First-principles data

low-density amorphous InGaZnO₄ (5.24 g/cm³), Zn atom (bonded to 4 O at 1.90 to 2.13 Å), undefected host, quenched structure no. 5 / LAK on r²SCAN geometries (remark: such values missed their lab check; a learned potential made the glass) / nuclear quadrupole coupling constant C_Q of ⁶⁷Zn -20.7 MHz
amorphous SiO₂ with a surface OH concentration of 4.1 per nm², reaction O-H* + SiMe3(OEt) → O-SiMe3* + EtOH (first ligand exchange), cell cross-section 1.45 nm² parallel to the surface / r²SCAN+rVV10 (remark: one patch of a glass that a learned potential made) / Bader charge on the reacting H atom in the transition state 0.65 e / Bader charge on the reacting Si atom in the transition state 3.03 e